Simulation summary

formula  space group  functional  result  experimental value
Mg2GeO4  Imma  DFT-r2SCAN  effective mass of holes in the a direction 1.9 mₑ; mh* (∥ c) 7.3 mₑ; hole effective mass along b 13 mₑ  -
C9H7ClO2  P2_1/c, No. 14  r2SCAN+rVV10  hole effective mass along b 6.0 mₑ; hole effective mass at 12° from [101] 7.1 mₑ; hole effective mass at 27° from [10−1] 29 mₑ  -
K2Zn3SiAs4  C222, No. 21  DFT-r2SCAN  mh* (∥ c) 0.42 mₑ; effective mass of holes in the a direction 0.43 mₑ; hole effective mass along b 24 mₑ  -
K2Ce(PO4)2  P2_1/c, No. 14  DFT-r2SCAN  hole effective mass along b 12 mₑ; hole band mass in a direction inclined at 2° to [001] 15 mₑ; hole effective mass at 2° from the normal to the bc plane 34 mₑ  -
LiGeTe2  P-1  r2SCAN+rVV10  hole effective mass at 2° from [01−1] 0.28 mₑ; hole effective mass at 2° from the normal to the bc plane 1.5 mₑ; hole effective mass at 14° from [011] 9.5 mₑ  -
LiTlSrCl4  P2_1/m, No. 11  r2SCAN+rVV10  hole band mass in a direction inclined at 8° to [001] 0.96 mₑ; hole effective mass along b 2.6 mₑ; hole effective mass at 8° from the normal to the bc plane 3.0 mₑ  -
K8Co3O8  C2/m, No. 12  r2SCAN+U  mh* (∥ c) 10 mₑ  -
LiNbO3-type PbZnO3  -  DFT-r2SCAN  valence-band hole effective mass within the ab plane 2.2 mₑ; mh* (∥ c) 3.1 mₑ  -
C9H17NO3  P-1  r2SCAN+rVV10  hole effective mass at 9° from [101] 8.0 mₑ; hole effective mass at 18° from [10−1] 19 mₑ; effective mass of holes at 9° to the ac-plane normal 36 mₑ  -
BaPb2GeCl8  P2/m, No. 10  r2SCAN+rVV10  hole effective mass at 2° from the normal to the bc plane 1.8 mₑ; hole effective mass along b 7.9 mₑ; hole band mass in a direction inclined at 2° to [001] 8.6 mₑ  -
La2ScVS6  P2_1/c, No. 14  DFT-r2SCAN  hole effective mass at 9° from the normal to the bc plane 1.4 mₑ; hole effective mass along b 2.7 mₑ; hole band mass in a direction inclined at 9° to [001] 2.9 mₑ  -
CeTaO4  I4_1/a, No. 88  r2SCAN+U  valence-band hole effective mass within the ab plane 24 mₑ; mh* (∥ c) 22 mₑ  -
ordered Cs1.5Rb0.5HgSn  Pm, No. 6  DFT-r2SCAN  hole effective mass at 11° from [10−1] 0.82 mₑ; hole effective mass along b 2.5 mₑ; hole effective mass at 8° from [101] 2.6 mₑ  -
AgCoF4  Cmmm, No. 65  r2SCAN+U  effective mass of holes in the a direction 1.7 mₑ; mh* (∥ c) 6.2 mₑ; hole effective mass along b 7.8 mₑ  -
Ba4Mn3ThO12  R-3m, No. 166  r2SCAN+U  valence-band hole effective mass within the ab plane 2.3 mₑ; mh* (∥ c) 5.5 mₑ  -
WMo2O8  C2/m, No. 12  r2SCAN+U+rVV10  hole effective mass along b 0.55 mₑ; effective mass of holes in the a direction 1.1 mₑ  -
rutile TiO2  P42/mnm  DFT-r2SCAN  valence-band hole effective mass within the ab plane 1.9 mₑ; mh* (∥ c) 2.8 mₑ  TiO2 (anatase, I41/amd): hole mass = 0.8 m_e
Na2H2S  I4/mmm, No. 139  DFT-r2SCAN  valence-band hole effective mass within the ab plane 4.1 mₑ; mh* (∥ c) 1.1 mₑ  -
CuIn2GeO6  P1  DFT-r2SCAN  effective mass of holes at 11° to the ac-plane normal 5.7 mₑ; hole effective mass at 16° from [1−1−1] 14 mₑ; hole effective mass at 23° from the a axis 19 mₑ  -
Ba3Fe2Ge4O14  C2  r2SCAN+U  mh* (∥ c) 1.6 mₑ; effective mass of holes in the a direction 33 mₑ  -
Cs3Rb2NaCl6  C2/m, No. 12  r2SCAN+rVV10  hole effective mass at 7° from [101] 5.2 mₑ; hole effective mass at 8° from [10−1] 7.2 mₑ; hole effective mass along b 8.1 mₑ  -
C4H4N6  Fdd2, No. 43  r2SCAN+rVV10  mh* (∥ c) 3.7 mₑ; effective mass of holes in the a direction 7.3 mₑ; hole effective mass along b 28 mₑ  -
Ba8FeNb6O24  C2/m  r2SCAN+U  effective mass of holes in the a direction 3.7 mₑ; hole effective mass along b 11 mₑ  -
TcIBr3  Cc, No. 9  r2SCAN+rVV10  hole effective mass at 3° from the a axis 3.4 mₑ; valence-band hole effective mass at an angle of 3° to the reciprocal axis c* 6.8 mₑ; hole effective mass along b 7.5 mₑ  -